Formula & Symmetry & Case & Functional & Remark & Result \\
\hline
alpha-Al2O3 & R-3c & C on O's site next to Zn on Al's site, charge 0, spin 1/2, about C1 symmetry & r2SCAN on HSE06 geometries & this charge is never the stable one & spin population summed over all Al atoms 0.06 electrons; spin population summed over all C atoms 0.68 electrons; spin population summed over all O atoms 0.23 electrons; spin population summed over all Zn atoms 0.03 electrons \\
a-InGaO (In:Ga = 1:5) & - & O atom (bonded to 1 In and 2 Ga; 2.91 Å from the defect) at an O vacancy (charge +2; the missing O was bonded to 3 Ga; nearest metals Ga at 2.2 Å, Ga at 2.3 Å, Ga at 2.3 Å, Ga at 3.4 Å and In at 3.4 Å) & LAK on r2SCAN geometries & such values missed their lab check; a learned potential made the glass & oxygen-17 quadrupolar coupling C_Q 5.50 MHz \\
reaction Ir(EtCp)(cod)* + H* → Ir(cod)* + EtCpH* on Ir(211) & - & EtCpH: 1-ethylcyclopentadiene, cod: 1,5-cyclooctadiene & harmonic transition-state theory on r2SCAN+rVV10//rev-vdW-DF2 & the same calculation in rev-vdW-DF2 missed its lab check on barriers; the saddle is only one stage's, and another may be higher; the barrier may be far too high, as the path may not begin at the reactant's lowest pose; DFT didn't follow the whole path & log10 of the reverse rate constant in s⁻¹ at 300 °C, per site at unit coverages -11.9 \\
Si & - & Cu$_{\mathrm{i}}$-Sn$_{\mathrm{Si}}$, net spin 0 μB at charge +1 and 1 μB at charge 0 & HISS & depends on the cell's size; such barriers missed their lab check, and real ones can be far lower & Marcus barrier for electron capture in charge state +1 0.13 eV \\
(101) face of α-cristobalite SiO$_2$ bearing 2.4 –OSi(CH3)3 and 2.4 –OH groups per square nanometer & - & band of the rock of CH3 bonded to Si (mixed with the antisymmetric Si-C stretch of CH3 bonded to Si; the 3rd highest in wavenumber of 3 such; one mode per cell) at the reacting site after the step O-H* + HfCl4 → O-HfCl3* + HCl, 1.6 nm² cell & PBEsol & not checked against measurements; one of several forms of this termination; the product may have lower forms; rough, from few k-points & sum of the two in-plane components of the infrared intensity per cell 8.4 km/mol \\
In$_2$O$_3$ (amorphous) & - & O atom (neighbours In at 2.14 Å (which has 5 O), In at 2.21 Å (6 O), In at 2.37 Å (6 O), In at 2.46 Å (5 O), In at 2.65 Å (4 O); 2.51 Å from the defect) at an O vacancy holding one H (charge 0; as H on metal; the missing O was bonded to 4 In; nearest metals In at 2.4 Å, In at 2.5 Å, In at 2.5 Å, In at 2.5 Å and In at 2.6 Å) & LAK on r2SCAN geometries & a learned potential made the glass; it may ionize in a larger cell; this form is never the stable one in HSE06 & s-projected atomic spin population (PAW sphere) 0.007 electrons; atomic p spin population (PAW sphere) 0.086 electrons \\
amorphous BN with sp² bonding & - & reaction B-N + HCl → B-Cl + H-N of one molecule with one B-N bond, at one 1.44 Å bond picked for a low transition state, with the attacked B bonded to 3 N, and the leaving N to 3 B at angles of 106° and 112° to the bond, at the transition state & r2SCAN+rVV10 & the glass is a bond-switching model; the highest of 2 saddles & imaginary frequency ω$_i$ of the unstable mode in an otherwise rigid glass 412 cm-1; distance between the attacked B and the leaving N 1.50 angstrom; B–Cl distance (attacked atom to the molecule's Cl) 3.21 angstrom; distance between the attacking molecule's chlorine and the transferring hydrogen 1.48 angstrom; distance between the leaving N and the transferred H 1.39 angstrom \\
the reaction HCOOH* → CHOH* + O* on Ru(10-15) precovered with 0.6 cymene per nm² & - & 1.69 nm² cell, cymene: p-cymene & RPBE//rev-vdW-DF2 & the barrier may be far too high, as the path may not begin at the reactant's lowest pose; the search may have missed a lower arrangement of the layer; the clean surface was searched harder than the layer; the clean surface's value is doubtful; the clean surface's cell may differ in width & transition-state destabilisation relative to the clean surface, both energies referenced to the gas (positive = less stable) 0.05 eV \\
reaction Cu(vtms)* → Cu* + vtms* on Cu(111) & - & vtms: vinyltrimethylsilane, SiC5H12 & r2SCAN+rVV10//rev-vdW-DF2 & the same calculation in rev-vdW-DF2 missed its lab check; DFT didn't follow the whole path & reaction barrier measured from the adsorbed reactant 0.84 eV \\
intermediate species formed as Ta(NH$_2$)I$_4$ and NH$_3$ undergo gas-phase protonolysis to Ta(NH$_2$)$_2$I$_3$ and HI & - & singlet, whose only reacting bonds are the old H-N and the new Ta-N & PW6B95-D3(BJ)//ωB97X-D3(BJ) & not checked against measurements & ΔH(298 K) relative to separated reactants 4.9 kJ mol⁻¹ \\
a-InZnO (In:Zn = 2:1) & - & O atom (of a hydroxyl; neighbours In at 2.17 Å (which has 6 O), In at 2.23 Å (6 O); H at 0.986 Å; 0.99 Å from the defect) at interstitial H (charge -1; as a hydroxyl; nearest metals Zn at 2.5 Å, In at 2.6 Å, In at 2.6 Å, Zn at 2.7 Å and In at 2.9 Å) & LAK ΔSCF on r2SCAN geometries & a learned potential made the glass; it may ionize in a larger cell; metals trap two of the electrons, and in HSE06 such forms are almost never as stable as charge +1; includes a lasting rearrangement of the glass; without the cell's charged background, about 0.2 eV higher per unit of positive charge & ΔBE(O 1s) relative to the O mean in the defect-free film 1.33 eV \\
N_O near the a-Al$_2$O$_3$/a-InGaZn$_4$O$_7$ interface & - & 0.8 Å into the amorphous Al2O3 from interface 1, at a site bonded to 2 Al + 1 Zn, Fermi level at the VBM of amorphous InGaZn4O7, against N2 molecules and O2 molecules & HSE06 & one site in one model; not checked against measurements & defect formation energy in charge state +1 4.43 eV; defect formation energy in charge state 0 4.87 eV; defect formation energy in charge state -1 7.09 eV \\